| crystal | space group | theory | remark | E_form [eV/atom] | expt. |
|---|---|---|---|---|---|
| AgBiS2 | R3m | PBEsol | - | -0.1 | AgBiS2 (phase not stated): formation enthalpy = -118.6 kJ/mol (298 K, EMF) |
| Cu₂Au₆In | Immm | r2SCAN+rVV10 | doubtful: it includes the strain energy of another functional's geometry | -0.1 | - |
| RbCaRhF₆ | F-43m | MS2 | doubtful: it includes the strain energy of another functional's geometry | -2.4 | - |
| Au₃BiSe₄ | I-42m | r2SCAN | - | 0.0 | - |
| Zr2TiS6 | P-31m | r2SCAN+rVV10 | - | -1.8 | - |
| Sr₂CaAsPO₈ | R3m | PBEsol | - | -2.6 | - |
| MgFePd6 | I4mm | r2SCAN | - | -0.3 | - |
| Cu₃In₂Sb | Amm2 | PBEsol | - | 0.1 | - |
| LaCu₂BiO₂Se₂ | P4mm | PBEsol | - | -1.4 | - |
| CdInBiTe | R3m | LDA | - | -0.1 | - |
| Li₂SrSnSe₄ | I-42m | WC | - | -1.2 | - |
| Pd₂NiSn | P4/mmm | SevenNet-l3i5 (machine-learned potential) | - | -0.4 | - |
| Ge2H6Zn | P21/c | r2SCAN-L | doubtful: it includes the strain energy of another functional's geometry | 0.1 | - |
| NbPt₃ | I4/mmm | revTPSS | doubtful: it includes the strain energy of another functional's geometry | -0.7 | - |
| KH₂OCl | Pmma | PBEsol | - | -1.4 | - |
| PbGeP₂ | I-42d | rSCAN | doubtful: it includes the strain energy of another functional's geometry | 0.1 | - |